Calculated properties

HSE06 run on TeSeO4 in Pnma (remark: without LO-TO splitting) finished: highest Γ-point phonon frequency = 874 cm^-1
r²SCAN+U run on CuMg3O4 in I4/mmm finished: ω_max(Γ) without LO-TO splitting = 540 cm^-1, ratio of strongest-line to total infrared intensity (I_max/I_tot) = 44 %, IR intensity of the strongest mode = 2151 km/mol per formula unit, total IR intensity per unit volume = 65.54 km/mol per Å³, wavenumber of the most intense infrared absorption band = 422 cm^-1
AMSET without the carriers' screening of phonons (r²SCAN's bands fitted to HSE06's, with spin-orbit coupling) run on In3S2 in C2/m, temperature: 900, bands: hse06, carriers: holes, doping: 19 finished: Seebeck coefficient calculated with AMSET at 900 K and a hole concentration of 10¹⁹ cm⁻³ = 413 uV/K, maximum p-type power factor at 900 K from AMSET = 3.5 μW/(cm K²), p-type PF_max (AMSET, best axis, 900 K) = 4.8 μW/(cm K²), thermoelectric power factor (PF) anisotropy ratio, best/worst axis, with hole doping optimized for the best axis (AMSET, T = 900 K) = 1.9, peak p-type ZT at 900 K with an assumed lattice thermal conductivity = 0.27
r2SCAN run on NaCa3Gd4Ti3Ta4NbO28(100) in P1 finished: γ_surf = 1.29 J m-2